First-principles data

wurtzite OZn (P6_3mc), Zn monovacancy complexed with a substitutional Cu impurity at the Zn site, charge -1, spin 1, about Cs symmetry, nucleus: Zn with 4 O at 1.94 to 1.99 Å, 3.21 Å from the atom with the most spin, mean of 2 alike
functional: DD-PBE0 on HSE06 geometries
remark: the isotropic part lacks core polarization
a_iso(⁶⁷Zn): -5.30 MHz
axial hyperfine parameter b(⁶⁷Zn) (where A∥ = a + 2b): -0.57 MHz